{"formula": "SrBeAsH", "sg": "P3m1", "xc": "r²SCAN+D3(BJ)", "atomic volume [Å³ per atom]": 16.0}
{"formula": "InGa₅Al₄P₆Sb₄", "sg": "C2", "xc": "GGA-PBEsol", "atomic volume [Å³ per atom]": 24.0}
{"formula": "MgCd₃S₃Se", "sg": "Cm", "case": "(010) facet, 4.1 Å thin film", "xc": "HSE", "theoretical lowest direct bandgap [eV]": 3.336}
{"formula": "Sc₂NO", "sg": "C2/c", "case": "(001) facet, 6.7 Å thin film", "xc": "r²SCAN", "surface formation energy [J m⁻²]": 1.39}
{"formula": "In₇As₂Sb₅", "sg": "C2/m", "xc": "GGA-PBEsol", "average DOS within approximately ±0.4 eV of the Fermi level [states/eV per atom]": 0.543}
{"formula": "CaLaNi4Ge2", "sg": "P-6m2", "case": "(11-20) surface, 6.1 Å film", "xc": "PET-OMat-S (machine-learned potential)", "surface formation energy [J m⁻²]": 1.17}
{"formula": "GaAl5As5Sb", "sg": "P3m1", "case": "P substituting for Sb, 1 in 4", "xc": "DFT-LDA", "remark": "doubtful: it includes the strain energy of another functional's geometry", "substitution energy E_sub [eV]": -1.14}
{"formula": "NaLiSeO4", "sg": "I-4", "case": "(100) surface, 5.3 Å film", "xc": "SevenNet-0 (machine-learned potential)", "surface formation energy [J m⁻²]": 0.24}
{"formula": "L12 AgCu3", "sg": "Pm-3m", "case": "(111) surface, 4.3 Å film", "xc": "GGA-PBEsol", "remark": "doubtful", "work function φ [eV]": 4.82}
{"formula": "Sr₂PtNSb", "sg": "P4/mmm", "xc": "r²SCAN", "lattice parameter along the a axis [Å]": 5.725, "lattice parameter c [Å]": 3.765}
{"formula": "NbC", "sg": "P63/mmc", "case": "V substituting for Nb (site 1 of 2), 1 in 24", "xc": "GGA-PBEsol", "substitution energy E_sub [eV]": 0.70}
{"formula": "PtAg₃", "case": "(112̄0)-oriented film, t_film ≈ 8 Å, surface ∥ parent {110}_cubic, outermost Ag → Cu", "xc": "GGA-PBEsol", "remark": "doubtful", "average DOS within approximately ±0.2 eV of the Fermi level [states/eV per atom]": 0.396}